First-principles data

Formula	Space group	System	Method	Result
(010) Al6CuCo5 surface	Cmmm	6.1 Å film	vdW-DF2	largest on-site spin moment 0.000 μB
(001) HfBa2O4 surface	I4/mmm	13.3 Å film	PBEsol	valence band maximum below the vacuum level 3.82 eV
(11-20) GaYN2 surface	P3m1	3.5 Å film	rVV10	calculated smallest valence-to-conduction band gap at the same k-point 1.491 eV
Mo6WTa5	Immm	-	r2SCAN	E_f -0.19 eV per atom